Calculated properties

AgRb₃Cs₄Cl₈ (C2/m) / HSE06 / theoretical band gap 4.7 eV
ZnCoFe₂ (P4/mmm) / r²SCAN / theoretical band gap 0.0 eV